Computed values

Crystal	System	Theory	Remark	Result
TiN(100) (clean surface)	reaction RuCp2 → C10H9Ru* + H* (by C-H scission, with the H going to the surface's N; RuCp2 = bis(cyclopentadienyl)ruthenium) at a full inhibitor layer of acetic acid (bound by AcOH → C2H3O2* + ½ H2; 5.6 per nm²), 1.78 nm² cell, gas at 10 Pa	transition-state theory on optB88-vdW//r2SCAN+rVV10	not checked against measurements; a higher saddle may lie on the way; with estimated vibrations	Arrhenius activation energy of the reaction from the adsorbed state (250 °C) 3.41 eV; log10 of the rate constant of the reaction from the adsorbed state in s⁻¹ (250 °C) -20.1; log10 of the forward rate per site in s⁻¹, ignoring the reverse reaction (250 °C) -27.3
non-crystalline SiO2 with 4.1 surface OH groups per square nanometer	reaction O-[C3H9Si]* + HfCp2Cl2 → O-Hf(C5H5)2Cl* + [C3H9Si]Cl (HfCp2Cl2 = dichlorobis(cyclopentadienyl)hafnium) at a full inhibitor layer of (dimethylamino)trimethylsilane (bound by SiMe3(NMe2) + H* → SiC3H9* + C2H7N; 2.8 per nm²), 1.45 nm² cell, gas at 10 Pa	transition-state theory on optB88-vdW//r2SCAN+rVV10	not checked against measurements; a higher saddle may lie on the way; one patch of a glass that a learned potential made; the slab has a lower form; with estimated vibrations	Arrhenius activation energy of the reaction from the adsorbed state (250 °C) 2.63 eV; log10 of the rate constant of the reaction from the adsorbed state in s⁻¹ (250 °C) -14.8; log10 of the reverse rate constant in s⁻¹ (250 °C) -4.6; log10 of the reaction probability per collision (250 °C) -25.4
InGaZnO4 in the amorphous phase	O atom (bonded to 1 In, 1 Ga and 1 Zn; to 1 In, 1 Ga and 2 Zn without the defect; 2.60 Å from the defect) at an O vacancy holding one H (charge +1; as H on metal; the missing O was bonded to 1 In, 1 Ga and 1 Zn; nearest metals Zn at 1.9 Å, Ga at 2.0 Å, In at 2.2 Å, Ga at 2.6 Å and Ga at 2.9 Å)	DFT (r2SCAN)	such values missed their lab check; a learned potential made the glass	quadrupole coupling C_Q of ¹⁷O 4.05 MHz; field-gradient asymmetry η 0.46
SiH3Cl adsorbed on bare Mo(110)	coverage 0.89 per nm², reacted: split into SiH2 (on Mo), H (on Mo) and Cl (on Mo), 1 Si-H and 1 Si-Cl bonds opened	rev-vdW-DF2	the same calculation in r2SCAN+rVV10 missed its lab check; other products may be lower	reactive adsorption energy from the gas (negative if exothermic) -3.95 eV
interstitially incorporated Sb in amorphous SiO2	charge +3, Fermi level at mid-gap, mean over cells' lowest sites	r2SCAN+rVV10 on r2SCAN geometries	not checked against measurements; a learned potential made the glass	solution energy (against bulk Sb) 7.15 eV; solution energy (against a free Sb atom) 4.36 eV
layered hexagonal GaN alloyed with La (8.33% of the cation sublattice), flat layers imposed	stress-free, one quasi-random Ga44La4N48 cell	r2SCAN+rVV10	-	volume per cation site 23.80 Å³; c/a ratio 1.426
missing O atom near the interface of amorphous HfO2 with amorphous In3GaZn2O8	0.1 Å into the amorphous HfO2 from interface 1, at a site bonded to 2 Hf + 1 Zn	hybrid DFT (HSE06)	one site in one model	net spin moment (charge state +2) 0.00 μB; shortest distance across the vacancy, Hf-Hf (charge state +2) 3.54 Å
reaction cyclo[C(CF3)CHC(CF3)OSiHO]* → SiHOC(CF3)(CHC(CF3)(O))* on Rh(111)	-	rev-vdW-DF2	not checked against measurements	reaction energy (each species adsorbed separately) 0.40 eV